{"formula": "η-AuSn4", "sg": "Ccce", "case": "-0.8% equibiaxial strain in (001)", "xc": "PBEsol", "remark": "without LO-TO splitting", "ω_max(Γ) [cm⁻¹]": 143}
{"formula": "tetragonal ordered In0.5Al0.5Te", "sg": "I4/mcm", "xc": "PET-MAD-S 1.6 (machine-learned potential)", "remark": "without LO-TO splitting", "ω_max(Γ) [cm⁻¹]": 348}
{"formula": "FeSi-type GeRu", "case": "+1% uniaxial deformation along [111]", "xc": "PBEsol", "mean atomic volume [Å^3/atom]": 14.1}
{"formula": "cubic PdRu7", "sg": "Im-3m", "case": "cell parameters taken from Fe7Pd", "xc": "r2SCAN+SOC", "DOS within ~0.2 eV of EF [states/eV per atom]": 1.495}
{"formula": "tetragonal Bi2O2Te", "sg": "I4/mmm", "xc": "RPA@r2SCAN", "formation energy per atom [eV atom⁻¹]": -0.98}
{"formula": "monoclinic ordered In0.4Ga0.4Al0.2As0.4Sb0.6", "sg": "Cm", "xc": "HSE06", "calculated bandgap energy [eV]": 0.75}
{"formula": "Rb3Bi3Te2SSe3", "sg": "Cm", "case": "on the lattice of K3Bi3Te2SSe3", "xc": "PBEsol+D3", "calculated min. direct gap [eV]": 1.058}
{"formula": "InAl4AsPSb3", "sg": "Cm", "xc": "PET-OMat-S (machine-learned potential)", "GH [GPa]": 29.33, "modulus of elasticity (Hill average) [GPa]": 74.40, "highest Gamma-point phonon wavenumber of the calculated cell [cm⁻¹]": 386.9, "ΔE_mix vs. Cm InAl4As2Sb3 and Cm InAl4P2Sb3 [meV atom⁻¹]": 0.520, "Hill-averaged Poisson ratio": 0.268, "empirically estimated Vickers hardness [GPa]": 4.429}
{"formula": "trigonal SSe2Sr3", "sg": "P-3m1", "xc": "r2SCAN", "lowest optical-branch frequency at the BZ center (negative for an imaginary mode) [cm⁻¹]": 79.66}
{"formula": "triclinic O12Sc5WY", "sg": "P1", "case": "+2% equibiaxial strain in (001)", "xc": "HSE06", "calculated bandgap energy [eV]": 4.62}
{"formula": "Si2GeSn", "sg": "P3m1", "case": "-1% biaxial strain in the (10-10) plane", "xc": "GFN1-xTB (tight binding)", "mean atomic volume [Å^3/atom]": 24.3}
{"formula": "Sr2CdIn3", "sg": "Cm", "xc": "PBEsol", "longitudinal wave velocity of the polycrystalline aggregate [km s⁻¹]": 3.501, "polycrystalline shear wave velocity [km s⁻¹]": 2.063, "Debye temperature ΘD from the average sound velocity [K]": 223.0}